Calculated properties

When the initial uptake of MoCl5 after the inhibitor (dimethylamino)trimethylsilane (100 Pa; a layer with a one-molecule gap in each cell wherever it stays) on bare Mo(110) versus β-Si3N4(0001) with 6.0 OH and 6.0 NH per nm² (precursor at 10 Pa) is calculated with transition-state theory on r2SCAN+rVV10 (no better than guessing on published processes) (remark: this method missed its lab check on sticking probabilities; first steps on ideal surfaces, not a film's selectivity; the slab has a lower form; this approach missed its lab check on selectivity; uptake on Mo(110) may be too high; uptake on hydroxylated Si3N4 is rough), the lg of the uptake rate on Mo(110) relative to that on hydroxylated Si3N4, at 250 °C is 2.4, the lg of the uptake rate on Mo(110) relative to that on hydroxylated Si3N4, at 400 °C is 2.9 and the lg of the uptake rate on Mo(110) relative to that on hydroxylated Si3N4, at 550 °C is 3.1.